Simulation summary

Crystal & Space group & Case & Method & Remark & Result \\
\hline
tetragonal Ba₂TiSnO₆ & P4/mmm & +0.75% biaxial strain parallel to (001) & rigid-ion Morse (force field) & - & strain-induced change in total energy 1.205 meV/atom; avg. in-plane stress (+ = tension) 1.892 GPa \\
Mn2STe & Pm & -0.75% uniaxial strain along [100] & PET-OMat-S (machine-learned potential) & doubtful: it relaxed to a cell whose proportions differ from the given one's by over 8% & strain-induced change in total energy 0.127 meV/atom; σ (uniaxial, tension positive) -0.214 GPa \\
rhombohedral Na₂TaNbO₆ & R3̄ & -3% [0001] uniaxial strain, lateral dimensions fixed & PET-MAD-S 1.6 (machine-learned potential) & - & strain-induced change in total energy 8.273 meV/atom; σ (uniaxial, tension positive) -7.529 GPa \\
tetragonal CdZnS₂ & P4̄m2 & +1% (110) biaxial strain, out-of-plane dimension fixed & PBE & - & strain-induced change in total energy 1.422 meV/atom; avg. in-plane stress (+ = tension) 1.265 GPa \\
orthorhombic Au₄In₇Sb & Amm2 & +3% [010] uniaxial strain, lateral dimensions fixed & PET-OMAD-S (machine-learned potential) & - & strain-induced change in total energy 5.333 meV/atom; σ (uniaxial, tension positive) 2.282 GPa \\
cubic indium(III) phosphide & F4̄3m & +3% (001) biaxial strain, out-of-plane dimension fixed & Vashishta (force field) & - & strain-induced change in total energy 20.30 meV/atom; avg. in-plane stress (+ = tension) 3.776 GPa \\
monoclinic SnGeSe₄ & P2₁/c & +1.6% [010] uniaxial strain, lateral dimensions fixed & PBEsol & - & strain-induced change in total energy 0.750 meV/atom; σ (uniaxial, tension positive) 0.697 GPa \\
trigonal HfNb₂Mo₃N₆ & P3m1 & +3% [11̄00] uniaxial strain, lateral dimensions fixed & PET-MAD-S 1.6 (machine-learned potential) & - & strain-induced change in total energy 12.95 meV/atom; σ (uniaxial, tension positive) 12.72 GPa \\
cubic AlB₃As₄ & P4̄3m & -4.5% biaxial strain parallel to (001) & HSE06 & doubtful: it includes the strain energy of another functional's geometry & strain-induced change in total energy 63.80 meV/atom \\
stannite-type CCdTS & - & +2.4% (001) biaxial strain, out-of-plane dimension fixed & r²SCAN & - & strain-induced change in total energy 10.70 meV/atom; avg. in-plane stress (+ = tension) 3.360 GPa \\
orthorhombic SnPbSTe & Pmn2₁ & -2% biaxial strain parallel to (010) & rev-vdW-DF2 & - & strain-induced change in total energy 6.454 meV/atom; avg. in-plane stress (+ = tension) -1.688 GPa \\
cubic Sr₇CaTi₈O₂₄ & Pm3̄m & +1% (111) biaxial strain, out-of-plane dimension fixed & rigid-ion Morse (force field) & - & strain-induced change in total energy 3.079 meV/atom; avg. in-plane stress (+ = tension) 4.015 GPa \\